Simulation summary

Crystal, Symmetry, Theory, Formation energy [eV/atom]
RuV2NbO8, C2/m, PBE, -2.14